First-principles data

We ran PET-MAD-S 1.6 (machine-learned potential) on the (001) face of TlI₃ (thallium iodide) (No. 62) (slab thickness = 14.4 Å) and found that its γ_surf is 0.10 J/m^2.
We ran HISS on the (110) surface of Ca2ZnGa6 (C2/m) (10.1 Å film) (remark: doubtful: it includes the strain energy of another functional's geometry) and found that its γ_surf is 0.82 J/m^2.
We ran GGA-PBEsol on the intermetallic Pt₈Ag (100) surface (No. 139) (slab thickness = 20.2 Å) and found that its γ_surf is 2.06 J/m^2.
When the (112̄0) face of ZrNb₃N₄ (zirconium niobium nitride) (No. 187) (slab thickness = 6.0 Å) is calculated with r²SCAN, the γ_surf is 2.62 J/m^2.
When the ordered W₀.₁Mo₀.₉ (110) surface (No. 123) (slab thickness = 6.6 Å) is calculated with PET-OMat-S (machine-learned potential), the γ_surf is 2.86 J/m^2.
When the (001) surface of B20 NiSi (P213) (8.9 Å film) is calculated with MACE-MPA-0 (machine-learned potential), the γ_surf is 1.24 J/m^2.
When the (100) surface of AlBP2 (Pmn21) (8.6 Å film) is calculated with HISS (remark: doubtful: it includes the strain energy of another functional's geometry), the γ_surf is 0.69 J/m^2.
We ran HSE on the (001) face of AgNiO₂ (silver nickel oxide) (No. 15) (slab thickness = 5.0 Å) (remark: doubtful: it includes the strain energy of another functional's geometry) and found that its γ_surf is 0.38 J/m^2.
When the intermetallic Sc₂AgGa₂ (010) surface (No. 12) (slab thickness = 4.2 Å) is calculated with LDA (remark: doubtful: it includes the strain energy of another functional's geometry), the γ_surf is 1.57 J/m^2.
When the intermetallic RhAl₃ (0001) surface (No. 194) (slab thickness = 15.5 Å) is calculated with r²SCAN+rVV10 (remark: doubtful: it includes the strain energy of another functional's geometry), the γ_surf is 1.72 J/m^2.
We ran HSE on the (110) surface of Ti3Ru2 (P4/mmm) (6.5 Å film) (remark: doubtful: it includes the strain energy of another functional's geometry) and found that its γ_surf is 2.69 J/m^2.
We ran PET-OMat-S (machine-learned potential) on the (100) surface of La2Ni2In (P4/mbm) (3.8 Å film) and found that its γ_surf is 0.89 J/m^2.
We ran r²SCAN on the ordered RuGe₀.₂₅Si₀.₇₅ (110) surface (No. 123) (slab thickness = 10.4 Å) and found that its γ_surf is 1.56 J/m^2.
We ran WC on the (100) face of BaMgSnAs₂ (barium magnesium tin arsenide) (No. 36) (slab thickness = 4.5 Å) (remark: doubtful: it includes the strain energy of another functional's geometry) and found that its γ_surf is 0.57 J/m^2.
When the (100) surface of La3Cu2Sn2 (Immm) (8.8 Å film) is calculated with GGA-PBEsol, the γ_surf is 1.09 J/m^2.
When the AuBaSbSe₃ (010) surface (No. 11) (slab thickness = 6.1 Å) is calculated with HSE (remark: doubtful: it includes the strain energy of another functional's geometry), the γ_surf is 0.32 J/m^2.